Simulation summary

HSE06 on r2SCAN geometries gives an H atom (neighbours Ga at 1.65 Å (which has 3 O), Zn at 1.74 Å (3 O); nearest O at 2.56 and 2.68 Å) at an O vacancy holding one H (charge +1; as H on metal; the missing O was bonded to 1 In, 1 Ga and 1 Zn; nearest metals Ga at 1.7 Å, Zn at 1.8 Å, In at 2.3 Å, Zn at 3.4 Å and In at 3.5 Å) in a-InGaZnO (In:Ga:Zn = 5:1:3) (remark: such values missed their lab check, which had only other elements; a learned potential made the glass) a quadrupole coupling C_Q of ²H of 0.072 MHz and a field-gradient asymmetry η of 0.47.
DD-r2SCAN + one-dimensional multiphonon theory with HSE06 coupling gives interstitial C in monoclinic ZrO2 (P21/c) (net spin 1 μB at charge +1 and 0 μB at charge 0) (remark: one charge is never the lowest (negative U); near or past the s-wave limit, so it only shows fast capture; such values missed their lab check badly, and real capture can be far faster) a direct multiphonon capture cross-section at 300 K (electron capture at charge +1) of 5.6e-15 cm².